Computed values

| Formula | Space group | Case | Method | Remark | Result |
|---|---|---|---|---|---|
| Cr2Si2O7 | C2/m | neutral Si vacancy, 33-atom cell | DFT (PBEsol) | not the ground state | cell spin magnetic moment 14 μB; largest local spin magnetic moment μ_spin 2.218 μB |
| In6GaAlN8 | Pm | neutral N interstitial, 32-atom cell | vdW-DF2 | - | cell spin magnetic moment 1.03 μB; largest local spin magnetic moment μ_spin 0.379 μB |
| Mg2SiO4 | Cmc21 | As substituting for Si, 1 in 6 | r2SCAN+rVV10 | - | cell spin magnetic moment 1 μB; largest local spin magnetic moment μ_spin 0.211 μB |
| InGa4NAs4 | Cm | neutral Ga vacancy (site 3 of 4), periodic cell with 30 atoms | r2SCAN+D3(BJ) | doubtful: the moment doesn't fit the electron count, so bands are partly filled on this k-mesh | cell spin magnetic moment 0.524 μB; largest local spin magnetic moment μ_spin 0.082 μB |
| VPt3S4Se4 | - | Fe substituting for Pt (next to 3 S and 3 Se) in a sheet, 1 of 9 replaced | DFT (PBEsol) | doubtful: the cell isn't fully relaxed | cell spin magnetic moment 2.603 μB; largest local spin magnetic moment μ_spin 0.977 μB |
| Ba2LaRuO6 | P-1 | Ra substituting for La, 1 in 4 | DFT (PBEsol) | not the ground state | cell spin magnetic moment 11 μB |
| silver tetracyanoborate (AgBC4N4) | P-43m | Cl substituting for C, 6.25% Cl substitution | r2SCAN+D4 | - | cell spin magnetic moment 1 μB; largest local spin magnetic moment μ_spin 1.037 μB |
| LiLa2RuO6 | C2/m | Re substituting for Ru, 1 in 4 | AM05 | not the ground state | cell spin magnetic moment 6.999 μB; largest local spin magnetic moment μ_spin 1.641 μB |
| Ag3MnP2O8 | P-1 | neutral native O interstitial, periodic cell with 42 atoms | PBEsol+U | doubtful: the run may have ended in a false, metastable or unconverged electronic or spin state | cell spin magnetic moment 14 μB |
| SnGe3Si12 | Cm | neutral Si vacancy (site 3 of 12), 48-atom cell | DFT (r2SCAN) | doubtful: the moment doesn't fit the electron count, so bands are partly filled on this k-mesh | cell spin magnetic moment 1.107 μB; largest local spin magnetic moment μ_spin 0.200 μB |
| CaTlBr3 | - | In substituting for Ca in a sheet, 1 of 6 replaced | DFT (PBEsol) | - | cell spin magnetic moment 1 μB; largest local spin magnetic moment μ_spin 0.339 μB |
| KInH | R-3m | neutral K vacancy, 24-atom cell | r2SCANh | doubtful | cell spin magnetic moment 0.000 μB; largest local spin magnetic moment μ_spin 0.000 μB |
| CoAl11 | P-3m1 | neutral Al on the Co site, periodic cell with 48 atoms | DFT (r2SCAN) | doubtful | cell spin magnetic moment 1.68 μB |
| NaAg3TiTe4 | P-43m | Hg substituting for Ag, 1 of 12 replaced | DFT (r2SCAN) | - | cell spin magnetic moment 1 μB; largest local spin magnetic moment μ_spin 0.496 μB |
| NiAl2O4 | I41/amd | Be substituting for Al, 1 in 8 | HSE12s | - | cell spin magnetic moment 9 μB; largest local spin magnetic moment μ_spin 1.949 μB |
| YCuPbS3 | Pnma | Sb substituting for Pb, 1 of 8 replaced | r2SCAN+rVV10 | - | cell spin magnetic moment 1 μB; largest local spin magnetic moment μ_spin 0.358 μB |
| orthorhombic perovskite barium titanate | - | Cd substituting for Ti, 25% Cd substitution | DFT (r2SCAN) | doubtful: the moment doesn't fit the electron count, so bands are partly filled on this k-mesh | cell spin magnetic moment 1.698 μB; largest local spin magnetic moment μ_spin 0.156 μB |
| AgCuIn2Se2Te2 | C2 | Bi substituting for Te, 1 of 8 replaced | DFT (r2SCAN) | - | cell spin magnetic moment 1 μB; largest local spin magnetic moment μ_spin 0.220 μB |
| BaBOF3 | P21/c | Ge substituting for B, 1 in 8 | DFT (PBEsol) | - | cell spin magnetic moment 1 μB; largest local spin magnetic moment μ_spin 0.167 μB |
| Zr2Co12Si7 | P-6 | Sb substituting for Si (site 1 of 3), 1 of 14 replaced | AM05 | doubtful | cell spin magnetic moment 0.461 μB; largest local spin magnetic moment μ_spin 0.040 μB |
| Mg4CdZn3O8 | P1 | neutral Mg vacancy (site 1 of 4), periodic cell with 32 atoms | DFT (r2SCAN) | - | cell spin magnetic moment 1.937 μB; largest local spin magnetic moment μ_spin 0.381 μB |
| LaO2 | Immm | Ti substituting for La, 1 of 10 replaced | DFT (PBEsol) | - | cell spin magnetic moment 1 μB; largest local spin magnetic moment μ_spin 0.190 μB |
| Ba2InReO6 | Fm-3m | Pd substituting for In, 1 of 4 replaced | hybrid DFT (HSE06) | - | cell spin magnetic moment 5 μB; largest local spin magnetic moment μ_spin 1.147 μB |
| alpha-TeO2 | P41212 | Ir substituting for Te, 12.5% Ir | HSE03 | - | cell spin magnetic moment 1 μB; largest local spin magnetic moment μ_spin 0.585 μB |
| melilite-type Sr2MnSi2O7 | - | neutral Mn vacancy, periodic cell with 48 atoms | DFT (r2SCAN) | - | cell spin magnetic moment 13 μB; largest local spin magnetic moment μ_spin 4.130 μB |
| BaSrGa4O8 | Imm2 | Pb substituting for Ga, 1 of 8 replaced | r2SCAN+rVV10 | - | cell spin magnetic moment 1 μB; largest local spin magnetic moment μ_spin 0.222 μB |
| Ba2CoReO6 | Fm-3m | Cd substituting for Co, 1 in 4 | TASK | not the ground state; doubtful | cell spin magnetic moment 5 μB; largest local spin magnetic moment μ_spin 2.624 μB |
| Nowotny–Juza lithium zinc arsenide | - | neutral native As interstitial, periodic cell with 48 atoms | DFT (LDA) | doubtful: the moment doesn't fit the electron count, so bands are partly filled on this k-mesh | cell spin magnetic moment 0.860 μB; largest local spin magnetic moment μ_spin 0.229 μB |
| Ga5Al3P2As6 | Pm | neutral Al vacancy (site 1 of 3), periodic cell with 32 atoms | r2SCAN+D3(BJ) | doubtful: the moment doesn't fit the electron count, so bands are partly filled on this k-mesh | cell spin magnetic moment 0.667 μB; largest local spin magnetic moment μ_spin 0.328 μB |
| Cd2HgSe2Te | P3m1 | Sb substituting for Te, 1 of 4 replaced | DFT (r2SCAN) | doubtful: the moment doesn't fit the electron count, so bands are partly filled on this k-mesh | cell spin magnetic moment 0.556 μB; largest local spin magnetic moment μ_spin 0.123 μB |
| Rb3IrO4 | I4/mmm | Cl substituting for O, 25% Cl | DFT (r2SCAN) | - | cell spin magnetic moment 1 μB; largest local spin magnetic moment μ_spin 0.409 μB |
| germanium monoxide (GeO) | - | Al substituting for Ge in a sheet, 25% Al substitution | DFT (LDA) | - | cell spin magnetic moment 1 μB; largest local spin magnetic moment μ_spin 0.174 μB |